Calculated properties

an N vacancy with added 2 F near the interface of pseudomorphic Al0.25Ga0.75N on GaN(0001), 1.6 Å into the GaN from interface 1, the Ga face, (0001), of GaN against Al0.25Ga0.75N; DFT-HSE06 (remark: one site in one model; not checked against measurements); binding energy (positive if bound) relative to 2 separate atoms of interstitial F 5.1 Å into the GaN (Fermi level at the VBM of GaN) 9.87 eV; binding energy (positive if bound) relative to 2 separate atoms of interstitial F 5.1 Å into the GaN (Fermi level at mid-gap of GaN) 7.57 eV; binding energy (positive if bound) relative to 2 separate atoms of interstitial F 5.1 Å into the GaN (Fermi level at the CBM of GaN) 4.16 eV